At the HSE06@PBE level, a chlorine-for-oxygen substitution (Cl_O) (site 1 of 4) in LaYTa2O8 (P2) (6.25% Cl) shows a calculated largest energy gap near the Fermi level of 3.938 eV, a calculated electronic gap between occupied and empty levels of 1.716 eV, a net magnetic moment of the simulation cell (spin only) of 1 μB and a largest atomic spin magnetic moment of 0.553 μB.